CaRh3Si2 [P6/mmm] by r²SCAN → nearest neighbours (Rh–Si) 2.40 Å, nearest neighbours (Ca–Si) 3.23 Å
Pu2ClF4 [R-3m] by r²SCAN → nearest neighbours (Pu–F) 2.40 Å, nearest neighbours (Cl–F) 3.14 Å
Cs2CeCu2Se4 [C2/m] by r²SCAN+rVV10 → nearest neighbours (Cu–Se) 2.43 Å, nearest neighbours (Ce–Se) 2.85 Å, nearest neighbours (Cs–Se) 3.53 Å
Ba3SrGe2 [Ibam] by r²SCAN → nearest neighbours (Ba–Ge) 3.21 Å, nearest neighbours (Sr–Ge) 3.23 Å
Rb3InPu3S8 [R-3m] by r²SCAN+rVV10 → nearest neighbours (In–S) 2.68 Å, nearest neighbours (Pu–S) 2.77 Å, nearest neighbours (Rb–S) 3.31 Å
Lu2Co(SO4)2(TeO3)2 [P-1] by r²SCAN+U → nearest neighbours (S–O) 1.47 Å, nearest neighbours (Te–O) 1.88 Å, nearest neighbours (Co–O) 2.05 Å, nearest neighbours (Lu–O) 2.20 Å
Hf2Fe3Ru [P63/mmc] by r²SCAN → nearest neighbours (Fe–Fe) 2.43 Å, nearest neighbours (Fe–Ru) 2.55 Å, nearest neighbours (Hf–Ru) 2.92 Å
Zr4Al3 [P6/mmm] by r²SCAN → nearest neighbours (Zr–Zr) 2.58 Å, nearest neighbours (Al–Al) 2.72 Å, nearest neighbours (Zr–Al) 3.06 Å